hydroxylated (0001) surface of α-Al2O3 with a bridging OH density of 15.3 nm⁻², reaction O-SiMe3* + AlMe3 → O-AlMe2* + SiMe4 (inhibitor's displacement; following O-H* + SiMe3(NMe2) → O-SiMe3* + HNMe2; the grafted Si is bonded to one O of the surface), 1.37 nm² simulation cell by HSE06-D3(BJ)//r2SCAN+rVV10 (remark: not checked against measurements; other bonds change too) -> reaction energy (from the separated reactants to the separated products) -1.10 eV, reaction energy (from the separated reactants to the adsorbed products, before desorption) -1.69 eV, desorption energy of the gaseous product 0.59 eV
elementary step AlH3* + * → AlH2* + H* on Al3Ti(110) with Al termination by r2SCAN+rVV10//rev-vdW-DF2 (remark: this method puts whole depositions too far uphill) -> reaction energy (each species adsorbed separately) 0.07 eV
the reaction Ir(cod)(Cp)* + O* → Ir(cyclo[CCH2CH2CHCHCH2CH2CH])(Cp)* + OH* on Ir(111), cod: 1,5-cyclooctadiene by rev-vdW-DF2 (remark: this method puts whole depositions too far uphill) -> reaction energy (each species adsorbed separately) -2.41 eV
α-cristobalite SiO2(101) with 4.9 F per nm², etch step (*O)2SiF2 + H(g) → (*O)SiHF2 + *O• (H• breaking the Si-O back bond, from the Si side; once the site has reacted with 1 HF), 1.63 nm² cell by r2SCAN+rVV10 (remark: not checked against measurements; other bonds change too) -> reaction energy (from the separated reactants to the product) 1.73 eV
the reaction cyclo[CCCHCHCH]* → CHCHCCCH* on Co/Si-terminated CoSi(100) by optB88-vdW//rev-vdW-DF2 (remark: not checked against measurements) -> reaction energy (each species adsorbed separately) 0.10 eV
splitting of Mo(CO)2* into Mo(CO)* and CO* on the (321) face of molybdenum with preadsorbed nitrogen at 10.8 × 10¹⁴ cm⁻², periodic surface cell of 1.11 square nanometres by RPBE//rev-vdW-DF2 (remark: this method puts whole depositions too far uphill; the surface itself rearranges; the layer rearranges into a higher form than its reference, and a lower one may exist; the layer rearranges into a lower form than its reference; the layer has a lower arrangement that the search missed; the search may have missed a lower arrangement of the layer) -> reaction energy (each species adsorbed separately) -0.26 eV
bond scission in Ta(CH3OH)(CH3O)N* to give Ta(CH3O)N* and CH3OH* on the N-terminated ε-TaN(10-11) slab by RPBE//rev-vdW-DF2 (remark: this method puts whole depositions too far uphill) -> reaction energy (each species adsorbed separately) -0.43 eV
TiN(100) (clean surface), reaction Hthd → C11H19O2* + H* (by C-H scission, with the H going to the surface's N; Hthd = 2,2,6,6-tetramethyl-3,5-heptanedione (enol)), 1.78 nm² periodic slab model by rev-vdW-DF2//r2SCAN+rVV10 (remark: not checked against measurements) -> reaction energy (from the separated reactants to the adsorbed products) 0.09 eV
bare (110) face of tungsten, reaction Mo(PhEt)2 → C16H19Mo* + H* (by C-H scission; Mo(PhEt)2 = bis(ethylbenzene)molybdenum) at a full inhibitor layer of butylphosphonic acid (bound by BuPO3H2 → PC4H10O3* + ½ H2; 5.4 per nm²), less one molecule per cell,, 1.48 nm² periodic slab model by rev-vdW-DF2//r2SCAN+rVV10 (remark: not checked against measurements; the reference layer relaxed to a lower form) -> reaction energy (from the separated reactants to the adsorbed products) 1.71 eV
reaction Al(acac)* → Al* + acac* on Al-terminated RuAl(100), acac: acetylacetonate by RPBE//rev-vdW-DF2 (remark: this method puts whole depositions too far uphill) -> reaction energy (each species adsorbed separately) 0.63 eV
elementary step SiCl3CH3* + * → CH3* + SiCl3* on Si-terminated TiSi2(111) in the C54 phase by r2SCAN+rVV10//rev-vdW-DF2 (remark: not checked against measurements) -> reaction energy (each species adsorbed separately) -0.11 eV
the reaction Ni(CH2CHCH2)(Cp)* → Ni(CH2CHCH)(Cp)* + H* on Ni/Si-terminated NiSi(111) by optB88-vdW//rev-vdW-DF2 (remark: this method puts whole depositions too far uphill) -> reaction energy (each species adsorbed separately) -1.52 eV